First-principles data

Crystal	Space group	Theory	Computed energy gap including spin-orbit interaction [eV]	experiment
Ba3In6Sn5	Pmmn	r²SCAN	0.00	-
TlAg2PtBr8	P-1	r2SCAN+rVV10	0.00	-
USiAsO	Pmmn	r²SCAN	0.00	-
La4Bi2N2Se	C2/m	r2SCAN+rVV10	0.00	-
Sc4SiPTe2	P2/m	r²SCAN	0.00	-
CuTeSe2	Cm	HSE06	0.00	-
YSc2HfS6	R3	r²SCAN	0.00	-
Ta6RuGa	Pm-3	r²SCAN	0.00	-
Cu2HfGe	Cmcm	r²SCAN	0.00	-
LiPd6Bi	P4/mmm	r²SCAN	0.00	-
CoPt	I41/amd	r²SCAN	0.00	CoPt (phase not stated): band gap = 0 eV (metallic, no gap)
Ac3Cu2CmO8	P4mm	r2SCAN+U	0.00	-
HfRu2Zn	P4/mmm	r²SCAN	0.00	-
Hf6IrTe2	P-62m	r²SCAN	0.00	-
Mg2Pt5Ge	Pbam	HSE06	0.00	-
FePt9Sn2	P4/mmm	r²SCAN	0.00	-
Zr6Bi2Sb	P-62m	r²SCAN	0.00	-
Sr4Ca3Sn3N2	Cmmm	HSE06	0.00	-
PdPt7Bi2P2	I4/mmm	r²SCAN	0.00	-
AuRhTe4	C2/m	HSE06	0.00	-
MgPt3In2	P2/m	r²SCAN	0.00	-
InGe2SbTe5	P3m1	HSE06	0.00	-
AuBi2Se	R-3m	r2SCAN+rVV10	0.00	-
SnNb3S6	P6_3/mcm	HSE06	0.00	-